freestanding (1̄11)-oriented monoclinic Hf₀.₅Zr₀.₅O₂ (P21/c) thin film with a thickness of 6 cation layers, Hf and Zr in alternate planes, bare, doped with 2 Y for Hf and 1 O vacancy per 44 Å² cell, dopants in the second cation layer | one-shot HSE06 on r²SCAN+rVV10 orbitals and geometries (remark: the same calculation in r2SCAN+rVV10 missed its lab check; includes a move of the O vacancy to the surface) | Y segregation energy relative to the slab centre (negative if favourable): -0.512 eV per Y
freestanding (001)-oriented monoclinic HfO₂ (P21/c) thin film with a thickness of 6 cation layers, 2×1 cell, bare, doped with 2 Y for Hf and 1 O vacancy per 53 Å² cell, dopants in the outermost cation layer | PBEsol on r²SCAN+rVV10 geometries (remark: the same calculation in r2SCAN+rVV10 missed its lab check; the doped film is only metastable with the dopants in the middle) | Y segregation energy relative to the slab centre (negative if favourable): -1.060 eV per Y